{"compound": "cubic Y2O3", "space_group": "Ia-3, #206", "system": "Ge on the Y site neighboring Si on the Y site, q = -2, point group C1", "method": "RPBE at r2SCAN's lattice", "average distance between the defect Si atom and 3 neighboring O atoms [Å]": 1.695}